First-principles data

amorphous HfO2 with 6.7 OH/nm², reaction O-H* + Hf(NMe2)4 → O-Hf(NMe2)3* + HNMe2 (Hf(NMe2)4 = tetrakis(dimethylamido)hafnium) at a full inhibitor layer of ethanethiol (bound by EtSH + OH* → C2H5S* + H2O; 3.3 per nm²), 1.19 nm² cell, gas at 10 Pa by transition-state theory on optB88-vdW//r2SCAN+rVV10 (remark: not checked against measurements; from a constrained structure, not a true saddle; one patch of a glass that a learned potential made; with estimated vibrations) => log10 of the net rate per site in s⁻¹, ignoring competing reactions (150 °C) -7.4, log10 of the net rate per site in s⁻¹, ignoring competing reactions (250 °C) -7.0, log10 of the net rate per site in s⁻¹, ignoring competing reactions (350 °C) -6.7
bare bixbyite In2O3(111) slab, etch step HF(g) → F (on 2 In) + H (on 1 O) (HF splitting its H-F bond, starting over In and O), 1.78 nm² cell by r2SCAN+rVV10 => zero-point correction to the reaction energy (from the separated reactants to the product) 0.09 eV
loss of Br⁻ from LaCl2Br on gas-phase electron attachment to leave neutral LaCl2 by B2GP-PLYP-D3(BJ)//ωB97X-D3(BJ) (remark: not checked against measurements) => thermochemical threshold energy at 0 K 1.42 eV
exchange reaction BCl3(g) + Al(C2H5)3(g) → BCl2CH2CH3(g) + Al(C2H5)2Cl(g) by ωB97M-V//ωB97X-D3(BJ) => Eckart tunneling factor at the highest transition state (100 °C) 1, Eckart tunneling factor at the highest transition state (200 °C) 1, Eckart tunneling factor at the highest transition state (300 °C) 1, Eckart tunneling factor at the highest transition state (400 °C) 1
clean surface of InGaZnO4 in the amorphous phase, surface Zn atom (bonded to 3 O, and to O of the adsorbate; 1.6 Å below the adsorbate-free surface's top heavy atom) beside intact adsorbed hexafluoroacetylacetone (enol), coverage 0.86 per nm² by r2SCAN+rVV10 (remark: one small patch, and a learned potential made the glass; at best metastable, as a reacted form is lower; a bond of the surface opens) => shortest bond length Zn-O 1.89 Å, longest bond length Zn-O 2.01 Å, bond length Zn-O (to the adsorbate) 1.99 Å
NiSi (Pnma, #62), Co_i by PBEsol on r2SCAN geometries (remark: not checked against measurements; it pushes an atom of Ni off its site) => solution energy (against bulk Co) 0.51 eV
(101) surface of α-cristobalite SiO2 with a single-silanol density of 4.9 nm⁻², C atom (in C4H12NOSi; bonded to 3 H and Si) of the adsorbed product of the step O-SiMe2(NMe2)* + N2O → O-SiMe(NMe2)(OMe)* + N2 (earlier: SiMe2(NMe2)2 binds at O-H and loses NMe2 as HNMe2), coverage 0.61 per nm² by r2SCAN on r2SCAN+rVV10 geometries (remark: the product may have lower forms) => Bader charge of C (ground state) -0.75 e, Bader charge of C (with the core hole, counting its charge) -1.42 e, adsorbate's gain of Bader electrons with the core hole (which overstates the charge transfer) 0.09
pristine p(2×2)-reconstructed Si(100) with buckled dimers, Cl atom (bonded to Si of the surface; one of 3 alike) of reacted PCl3 (split into P (on Si) and 3 × Cl (on Si)), coverage 0.85 per nm² by PBEsol ΔSCF on r2SCAN+rVV10 geometries (remark: its lab check passed, but had no case like this; other products may be lower) => core-level Cl 2p3/2 binding energy (from the vacuum level of the adsorbate-free surface, calibrated to one measured line) 203.96 eV